Computed values

cubic La4Re6O19 [I23, No. 197], (111) face; r²SCAN+rVV10; γ_surf 1.66 J/m^2
trigonal La7BiTi8Sb8O48 [P312, No. 149]; HSE06; average volume per atom 13.5 Å³/atom